Calculations on CaZrN2 (R-3m, No. 166) with HSE06 yield a computed energy gap of 1.4 eV.
Calculations on S (Pbcn) with r2SCAN+D4 yield a computed minimum direct energy gap of 2.56 eV.
With G0W0 from HSE06, we obtain for Bi2CuFeO6 (R3, No. 146) a G0W0/HSE06 lowest spin-allowed direct bandgap of 1.85 eV, a CBM exchange splitting (G0W0, HSE06 starting point) of 1.71 eV, a bandgap from single-shot GW on top of HSE06 of 1.54 eV and an energy separation between spin-up and spin-down valence band maxima from one-shot GW on HSE06 of 0.29 eV.
With r2SCAN, we obtain for Cs2CuMnCl6 (C2/m) a shear modulus of 8 GPa and a tensile modulus of 21 GPa.
With AFQMC on the volume (with the RPA's size correction), we obtain for ZnBeSi2N4 (I-4) a bulk modulus from auxiliary-field quantum Monte Carlo of 215 GPa, an AFQMC atomic volume of 9.34 A^3/atom and a relative change in cell volume on going from DFT to auxiliary-field QMC of 0.6 %.
Calculations on HfHg (P4/nmm, No. 129) with r2SCAN+rVV10 yield a Fermi-level density of states projected onto Hf d orbitals of 1.03 per eV per Hf atom.
With r2SCAN, we obtain for Y2Ir (Pnma) a shear modulus of 17 GPa and a tensile modulus of 48 GPa.
Calculations on the (111) surface of Lu2Mo4O15 (P21/c) with r2SCAN yield an E_surf of 0.5 J/m2.
Calculations on HoAl (Cmcm, No. 63) with r2SCAN (remark: 4f moments left out; the magnetic order is undecided) yield a net spin moment of 0.0 μB/atom. In the lab, HoAl (phase not stated) shows a saturation moment per atom of 3.55 μB (4.2 K, high-field approach to saturation).
With r2SCAN, we obtain for Mo2FeB2 (P4/mbm, No. 127) a net spin moment of 0.0 μB/atom.
Calculations on Y2Ir2Ge (Immm) with r2SCAN yield a shear modulus of 43 GPa and a tensile modulus of 117 GPa.
Calculations on the (20-21) surface of hexagonal Sc3In (P63/mmc) with r2SCAN yield an E_vac − E_F of 3.6 eV.
Calculations on L11 NiCu with PBEsol yield a bulk modulus B_0 of 203 GPa.
With AFQMC on cohesion (against r2SCAN), we obtain for AgAsO3 (R-3, No. 148) an AFQMC correction to the cohesive energy of 0.04 eV/atom.
Calculations on Ag2TeS3 (Cc) with r2SCAN+rVV10 yield an E_f of -0.1 eV/atom.
Calculations on wurtzite GaP (P63mc, No. 186) with the RPA on a second structure type (on r2SCAN's orbitals) yield a RPA relative energy of the rock-salt structure of 485 meV atom⁻¹.
With r2SCAN, harmonic, we obtain for K2ZnSiTe4 (I-42m, No. 121) a r2SCAN frequency of the lowest optical mode at Γ (negative values denote imaginary frequencies) of 55 cm-1, a highest optical phonon frequency at the Gamma point calculated with r2SCAN without LO/TO splitting of 353 cm-1, a lowest cell-doubling phonon frequency (r2SCAN, negative if imaginary) of 31 cm-1, a frequency of the most unstable phonon mode from r2SCAN (negative, or 0 if all modes are stable) of 0 cm-1, a maximum phonon wavenumber at the r2SCAN level of 369 cm-1 and a r²SCAN mean phonon frequency of 126 cm-1.
With r2SCAN, we obtain for Tb2W2C3 (C2/m, No. 12) a theoretical density of 11.51 g/cm^3, an E_hull (compound itself excluded from the hull) of -28 meV atom⁻¹ and a DOS at E_F of 0.21 per eV per atom.
With the RPA on formation and cohesion (on r2SCAN's orbitals), we obtain for Pt8In (I4/mmm, No. 139) (remark: from fcc In) a compound formation energy from RPA total energies of -0.22 eV/atom.
Calculations on the (11-20) LaVGe3 surface (P63/mmc, No. 194) with r2SCAN yield an E_vac − E_F of 4.3 eV.
With r2SCAN, we obtain for K2ZrO3 (Pnma, No. 62) an E_f of -2.7 eV/atom.
Calculations on Hf4C3 (R-3m, No. 166) with the RPA on formation and cohesion (on r2SCAN's orbitals) yield a cohesive energy E_coh from ACFDT-RPA of 7.59 eV/atom and a compound formation energy from RPA total energies of -0.92 eV/atom.
With r2SCAN, we obtain for Y12Co6Te (Im-3, No. 204) an E_f of -0.2 eV/atom.
With PBEsol+DMFT at 600 K with a fixed double counting, paramagnetic, we obtain for CoAsP (P21/c) a DMFT bandgap E_g in the PM phase of 0.4 eV, an instantaneous local moment from dynamical mean-field theory of 1.342 Bohr magnetons and a long-time μ_loc (DMFT) of 0.00 Bohr magnetons.
Calculations on Mn2SiO4 olivine with r2SCAN+U yield a maximum on-site magnetic moment of 4.26 Bohr magnetons, a magnetization of 0.00 T and a magnetic energy difference ΔE = E_other − E_FM (lowest-energy other order) of -23 meV per magnetic atom. Measurements on it find an ordered moment of 2.56 μB (tephroite, single crystal, for Mn, 20 K, M1 site, antiferromagnetic component, in applied magnetic field, polarized neutron diffraction).
Calculations on BaTi6O13 (P-1, No. 2) with r2SCAN+U yield an E_f of -3.3 eV/atom.
Calculations on Eu2MgH6 (P-3m1, No. 164) with r2SCAN yield a computed energy gap of 0.4 eV.
With diffusion Monte Carlo on cohesion (with LDA's fixed nodes), we obtain for Al2CS (I-42d) a DMC cohesive energy of 5.15 eV/atom.
With r2SCAN, we obtain for the (100) CaNi4As3 surface (Pnma, No. 62) (without spin polarization) an E_vac − E_F of 4.6 eV.
With r2SCAN, we obtain for NaBO2 (R-3c, No. 167) an E_f of -2.4 eV/atom. In the lab, it shows a formation enthalpy of -1958.1 kJ/mol for Na2B2O4 (298 K).
With r2SCAN, we obtain for Fe5Co3 (Im-3m, No. 229) a maximum on-site magnetic moment of 2.96 Bohr magnetons, a magnetization of 2.43 T, a Fermi-level spin polarization magnitude of 9 % and a magnetic energy difference ΔE = E_other − E_FM (lowest-energy other order) of 218.5 meV per magnetic atom.
Calculations on SrCaAl4O8 (Imm2, No. 44) with HSE06 yield a computed energy gap of 6.0 eV.